DFT results

- NaHf2N3 (space group P-3m1), +0.5% biaxial strain in the (0001) plane: vdW-DF3-opt2 E_strained − E_unstrained 0.749 meV per atom, average in-plane normal stress (+ tensile, − compressive) 2.324 GPa
- rock-salt AlN, -0.5% isotropic strain within the (111) plane: N12 E_strained − E_unstrained 1.002 meV per atom, average in-plane normal stress (+ tensile, − compressive) -3.840 GPa